First-principles data

| Formula | Space group | Theory | Theoretical minimum direct energy gap [eV] | observed |
|---|---|---|---|---|
| Bi2O3 | C2/m | r²SCAN+rVV10 | 3.12 | Bi2O3 (β, tetragonal, P-421c): band gap 2.58 eV |
| RbBF4 | I4_1/amd | hybrid DFT (HSE06) | 10.22 | - |
| Li2SiO3 | C222_1 | hybrid DFT (HSE06) | 7.54 | - |
| MnF2 | Pa-3 | DFT (PBE) | 2.21 | MnF2 (rutile, P42/mnm): band gap 9.0 eV |
| NaGdZnS3 | Cmcm | DFT (PBE) | 1.97 | - |
| Bi4O5Se | C2/c | hybrid DFT (HSE06) | 1.95 | - |
| LiHgBr3 | Pnma | hybrid DFT (HSE06) | 3.31 | - |
| Ba3Sc4O9 | R-3 | DFT (PBE) | 3.67 | - |